Simulation summary

At the r²SCAN level, Co2Ag2CuRu in C2/m (remark: doubtful: the cell and its end members may not have kept one structure) shows a ΔE_mix vs. P2/m CoAgCu and P2/m CoAgRu of 5.748 meV atom⁻¹.